a parallel bilayer of CdI2-type ZnBr2 on SnS2 in AbC CaB stacking (sites lettered from the bottom, anions in capitals, strained to a common lattice) was studied in optB86b-vdW (remark: not checked against measurements), where its out-of-plane potential difference (top minus bottom, in vacuum) equals 30.9 mV.